Calculated properties

With r²SCAN, we obtain for the In_Si-B_Si complex in diamond cubic elemental silicon (charge -1, C3v symmetry, local vibrational mode: the only one, 2-fold degenerate) a harmonic vibrational frequency of 660 1/cm, a harmonic vibrational frequency (64-site supercell, single k-point) of 651 1/cm and a harmonic LVM frequency for ¹⁰B instead of ¹¹B at the defect B site of 686 1/cm.

Calculations on the band of the symmetric C-H stretch of CH3 bonded to Si (2 modes per cell) at the reacting site after the step O-H* + O-SiMe2(NMe2)* → (O)2SiMe2* + HNMe2 (earlier: SiMe2(NMe2)2 binds at O-H and loses NMe2 as HNMe2) on SiO2 (amorphous, surface OH: 4.1 nm⁻²) (1.5 nm² cell) with rev-vdW-DF2 (remark: such values missed their lab check in r2SCAN+rVV10; one small patch, and a learned potential made the glass; the product may have lower forms) yield an ω_harm (intensity-weighted mean) of 2947 1/cm.

Calculations on the band of the umbrella of CH3 bonded to N (2 modes per cell) at the reacting site after the step O-H* + SiMe2(NMe2)2 → O-SiMe2(NMe2)* + HNMe2 on hydroxylated monoclinic HfO2(-111), with 2.3 terminal OH and 2.3 bridging OH per nm² (1.3 nm² cell) with r2SCAN+rVV10 (remark: such values missed their lab check in r2SCAN+rVV10; the product may have lower forms) yield an ω_harm (intensity-weighted mean) of 1446 1/cm.

With r2SCAN+rVV10, we obtain for a gain peak (mostly the antisymmetric C-H stretch of CH3 bonded to N; the higher in wavenumber of 2 such) in the infrared difference spectrum (after less before, reacting groups only, field normal to the surface, 20 cm-1 line width) of the step N-H* + Hf(NMe2)4 → N-Hf(NMe2)3* + HNMe2 on AlN(10-10) with 1 ML NH2 atop surface Al and 1 ML H atop surface N (one per site) (0.9 nm² cell) (remark: noisy force constants; the product may have lower forms) a harmonic frequency of 3015 1/cm.

Calculations on the band of the N-H stretch of hydrogen-bonded NH2 bonded to two Si (the higher in wavenumber of 2 such; one mode per cell) at the reacting site after the step N-H* + MoCl5 → N-MoCl4* + HCl on β-Si3N4(0001) with NH2 and NH coverages of 6.0 and 6.0 nm⁻² (1.5 nm² cell) with r2SCAN+rVV10 (remark: such values missed their lab check in r2SCAN+rVV10; the product may have lower forms) yield a harmonic frequency of 3192 1/cm and a harmonic wavenumber after deuteration (H → D) of 2330 1/cm.

With r2SCAN+rVV10, we obtain for the band of the O-H stretch of hydrogen-bonded OH bonded to two Al (one mode per cell) on Al2O3 (amorphous, surface OH: 7.2 nm⁻²) (1.1 nm² cell) (remark: such values missed their lab check in r2SCAN+rVV10; one small patch, and a learned potential made the glass) a harmonic frequency of 3428 1/cm and a harmonic wavenumber after deuteration (H → D) of 2499 1/cm.

With RPBE at r2SCAN's lattice, we obtain for the N_i-P_C complex in 4H-carborundum (4H polytype, charge 0, C1 symmetry, local vibrational mode: the highest of 2 found about its light atoms, an asymmetric C-N-Si stretch) a harmonic vibrational frequency of 1290 1/cm.

With rev-vdW-DF2, we obtain for the band of the Ti-F stretch of F bonded to Ti (6 modes per cell) on fluorinated anatase TiO2(001), with 4.7 terminal F per nm² (1.3 nm² cell) (remark: such values missed their lab check in r2SCAN+rVV10; the real surface's full reconstruction is left out) an ω_harm (intensity-weighted mean) of 785 1/cm.